DFT results

Crystal, Symmetry, Case, Functional, E_vac − E_CBM [eV], experiment
Cd3Se2Te(10-10) surface, "P6_3mc, hexagonal", 3.8-Å-thick slab, r²SCAN, 3.66, -
zinc telluride(110) surface, "F-43m, cubic", 10.7-Å-thick slab, PW91, 3.40, "ZnTe (cubic, F-43m): electron affinity 3.53 eV (298 K)"